Calculated properties

Cd₃Hg in P6₃/mmc, No. 194 / DFT (r2SCAN) / crystal density 9.99 g/cm³ / energy relative to competing phases 7 meV per atom / cohesive energy per atom 0.91 eV per atom / total DOS at the Fermi energy 0.28 per eV per atom
Cu₂O₅S₂Sc₂Sr₃ in I4/mmm, No. 139 / DFT (r2SCAN) / crystal density 4.83 g/cm³ / energy relative to competing phases 46 meV per atom / cohesive energy per atom 5.61 eV per atom